Calculated properties

When Li2SrGeSe4 (I-42m) is calculated with r2SCAN, the theoretical band gap is 1.69 eV.
When Li4SrAs2 (R-3m) (start: HSE06) is calculated with GW (G₀W₀@HSE06), the theoretical band gap is 2.08 eV.
We ran r2SCAN on RbMgAu4 (Cmmm) and found that its theoretical band gap is 0.00 eV.
We ran HSE06 on RbNa2Zn3As3 (P4/nmm) and found that its theoretical band gap is 1.04 eV.